crystal, space group, system, method, remark, result, lab value
orthorhombic CoPtPdNi, Cmmm, uniaxial strain ε = +1.5% along [001], WC, -, total magnetic moment per atom 0.8 μ_B/atom, -
monoclinic Ta2S5, C2/m, -, DFT-PBEsol, -, formation energy -0.7 eV per atom, -
NiSbTe4, P2/m, -, DFT-PBEsol, doubtful: it includes the strain energy of another functional's geometry, formation energy -0.1 eV per atom, -
SrTiO3, R3m, -, GW (G0W0 from LDA), -, theoretical E_g^dir 3.949 eV, "SrTiO3 (cubic perovskite, Pm-3m): smallest direct gap 3.75 eV (Γ-Γ)"